Calculated properties

Calculations on beta-Sn (I4_1/amd, no. 141) (external pressure of 2 GPa) with GGA-PBEsol yield a bulk resistivity at room temperature of 8.4 micro-ohm cm. In the lab, Sn (white, I41/amd) at ambient pressure shows a resistivity of 11 μΩ cm (298 K).
Calculations on CsCl-type AlCo with GGA-PBEsol yield a bulk resistivity at room temperature of 3.8 micro-ohm cm. Experimentally, it has a resistivity of 16.6 μΩ cm.
With r2SCAN meta-GGA, we obtain for MoNW (R3m, no. 160) (cell parameters taken from TaMoN) a bulk resistivity at room temperature of 43.1 micro-ohm cm.
With GGA-PBEsol, we obtain for TiAl3-type Ga3Nb a bulk resistivity at room temperature of 23.9 micro-ohm cm.